Al0.625Ga0.375Sb/In0.25Al0.75As0.375Sb0.625 heterostructure, strained to GaSb (001) by HSE06 with spin–orbit coupling → conduction band offset (second layer relative to the first layer) -0.144 eV, valence band offset (first layer relative to the second layer) 0.241 eV, calculated band gap E_g of the first layer 1.302 eV, calculated band gap E_g of the second layer 1.398 eV